Within HSE06, B on Ga's site next to a vacancy of Ga in zinc-blende GaAs in F-43m (charge -1, spin 1, about Cs symmetry, nucleus: As with 3 Ga at 2.44 to 2.46 Å, 3.78 Å from the atom with the most spin, mean of 2 alike) (remark: the isotropic part lacks core polarization; in a test radical the isotropic part was over 25% off the all-electron value) is found to have a smallest-magnitude principal value of the ⁷⁵As hyperfine tensor of 165 MHz, a ⁷⁵As hyperfine principal component A2 (ordered by magnitude) of 169 MHz and a ⁷⁵As hyperfine principal component Azz (largest in magnitude) of 347 MHz.